thermal ALD of RuAl on Al/Ru-terminated RuAl(110) from RuCp2, then Al(CH3)3, doses: 10 Pa for 2 s then 100 Pa for 10 s, with 5 s purges
functional: a mean-field microkinetic model on optB88-vdW//rev-vdW-DF2 (worse than guessing on published processes)
remark: this model missed its lab check; the model has no sink for the precursor's carbon, so any that stays limits growth; no growth of RuAl, with solid C favoured; that may be false, as this functional puts deposition too far uphill
net Al growth per cycle (100 °C): 0.00 atoms/nm²
net Ru growth per cycle (100 °C): 0.00 atoms/nm²
net Al growth per cycle (200 °C): 0.00 atoms/nm²
net Ru growth per cycle (200 °C): 0.0051 atoms/nm²
net Al growth per cycle (300 °C): 0.00 atoms/nm²
net Ru growth per cycle (300 °C): 0.00 atoms/nm²

thermal ALD of Ni$_{2}$Al$_{3}$ on Al-terminated Ni$_{2}$Al$_{3}$(10$\bar{1}$1) using NiCp2 followed by AlH(CH$_{3}$)$_{2}$, doses: 10 Pa for 2 s then 100 Pa for 10 s, with 5 s purges
functional: a mean-field microkinetic model on RPBE//rev-vdW-DF2 (worse than guessing on published processes)
remark: this model missed its lab check; the model has no sink for the precursor's carbon, so any that stays limits growth; the cycles deposit an excess of the co-reactant's metal, with solid C favoured; the co-reactant alone keeps depositing its own metal
net Al growth per cycle (400 °C): 8500 atoms/nm²
net Ni growth per cycle (400 °C): 0.00 atoms/nm²

thermal ALD of NiAl on Al/Ni-terminated NiAl(110) from Ni(tmeda)Cl2, then AlH3(N(CH3)3), doses: 10 Pa for 2 s then 100 Pa for 10 s, with 5 s purges, tmeda: tetramethylethylenediamine
functional: a mean-field microkinetic model on r²SCAN+rVV10//rev-vdW-DF2 (worse than guessing on published processes)
remark: this model missed its lab check; the model has no sink for the precursor's carbon, so any that stays limits growth; the precursor may be bound too weakly, as this method favours another spin; the cycles deposit an excess of the co-reactant's metal, with solid AlN favoured; the co-reactant alone keeps depositing its own metal
net Al growth per cycle (300 °C): 86000 atoms/nm²
net Ni growth per cycle (300 °C): 0.025 atoms/nm²